Computed values

amorphous In-Ga-Zn oxide (In:Ga:Zn = 2:3:1), O atom (neighbours Ga at 1.87 Å (which has 4 O), In at 2.15 Å (5 O), In at 2.18 Å (6 O); 2.6 Å from the defect) at an O vacancy (charge +2; the missing O was bonded to 1 In and 2 Ga; nearest metals Ga at 2.2 Å, In at 2.3 Å, Ga at 2.4 Å, Ga at 3.4 Å and Zn at 3.5 Å), 1 eV broadening, energy scale calibrated to ZnO's measured peak
functional: r2SCAN with half a core hole
remark: not checked against measurements; a learned potential made the glass
X-ray absorption cross-section σ at O K-edge peak 1 of 4: 1.34 Mb
O K-edge XAS intensity at the top of peak 2 of 4 (as a cross section): 0.99 Mb
oxygen K-edge X-ray absorption cross section at peak 3 of 4: 0.92 Mb
absolute height of the 4th of 4 oxygen K-edge XAS peaks: 0.45 Mb

GaN (wurtzite), Lu content 33.3% of cation sites, (0001) film at -1% biaxial strain, one quasi-random Ga32Lu16N48 cell, uniform polarization reversal through the layered hexagonal structure
functional: r2SCAN+rVV10
average anion displacement during polarization switching, measured against the cations: 1.246 angstrom
effective anion charge averaged over the switching path: -2.97 e

anatase (TiO2), H–Al complex (H(i)–Al(Ti)), charge +1, spin 1/2, about Cs symmetry, nucleus: O with 3 Ti at 1.92 to 1.99 Å, 2.73 Å from the atom with the most spin, mean of 2 alike
functional: PBEsol on HSE06 geometries
remark: a lower, rearranged state exists
¹⁷O hyperfine coupling (A_xx + A_yy + A_zz)/3: -6.40 MHz
¹⁷O anisotropic hfi parameter (A∥ − a)/2: -9.14 MHz
electric quadrupole interaction constant eQV_zz/h of O-17: -1.00 MHz
Voronoi spin population of the atom: 0.058 electrons

β-ZrF4(-111), ligand transfer F* + Zn(C2H5)2 → C2H5* + ZnF(C2H5), which hands C2H5 to a top Zr atom (originally bonded to 6 F), 1.80 nm² cell
functional: ωB97M-V//r2SCAN+rVV10
remark: r2SCAN+rVV10 missed its lab check on barriers; a lower path may exist
energy barrier from the adsorbed state: 0.46 eV
apparent activation barrier relative to the separated reactants: -0.17 eV
reverse barrier from the adsorbed products: 0.14 eV

a-InGaZnO (In:Ga:Zn = 1:2:1), Ga atom (bonded to 4 O; 3.96 Å from the defect) at interstitial H (charge -1; as a hydroxyl; nearest metals Zn at 2.3 Å, Zn at 2.4 Å, Zn at 2.6 Å, Ga at 2.8 Å and Ga at 3.5 Å)
functional: LAK on r2SCAN geometries
remark: such values missed their lab check; a learned potential made the glass; metals trap two of the electrons, and in HSE06 such forms are almost never as stable as charge +1; includes a lasting rearrangement of the glass
⁷¹Ga C_Q: 24.3 MHz

polar orthorhombic (Pca21) HfO2 with La on 6.25% of the cation sites and compensating vacancies on 1.56% of the O sites, (001) film at 0% biaxial strain, one quasi-random Hf30La2O63 cell, uniform polarization reversal with oxygen crossing the cation planes, through Pbcm
functional: r2SCAN+rVV10
average anion displacement during polarization switching, measured against the cations: 0.697 angstrom
effective anion charge averaged over the switching path: -2.05 e

V2N [P-31m, #162], Bi diffusing by the vacancy mechanism, on V's site, paired with a vacancy of V, rich limits set by the pure elements or spontaneous vacancies, ignoring other compounds
functional: RPBE on r2SCAN geometries
remark: the same calculation in r2SCAN missed its lab check; diffusion in real samples may be far faster
E_a for diffusion, equilibrium c_v, V-rich: 3.20 eV
E_a for diffusion, equilibrium c_v, N-rich: 1.93 eV

Si, Cl–Se complex (Cl(i)–Se(Si)), net spin 0 μB at charge +1 and 1 μB at charge 0
functional: DD-r2SCAN
remark: it has rearranged away from the named sites
configuration coordinate displacement ΔQ for the +1/0 transition: 0.47 amu^½ Å
maximum displacement of any atom between the q = +1 and q = 0 geometries: 0.04 angstrom